trigonal potassium fluorotitanate [#164], conduction electrons
functional: r²SCAN + SOC
remark: The electrons are so heavy that they may hop rather than move in bands, which the calculation assumes
highest power factor over relaxation time (300 K): 6.1 ×10¹⁰ W/(m K² s)
highest power factor over relaxation time (600 K): 4.3 ×10¹⁰ W/(m K² s)
highest power factor over relaxation time (900 K): 3.1 ×10¹⁰ W/(m K² s)

orthorhombic Zn$_2$PN$_3$ [#36], hole carriers
functional: r²SCAN + SOC
highest power factor over relaxation time (300 K): 23 ×10¹⁰ W/(m K² s)
highest power factor over relaxation time (600 K): 60 ×10¹⁰ W/(m K² s)
highest power factor over relaxation time (900 K): 86 ×10¹⁰ W/(m K² s)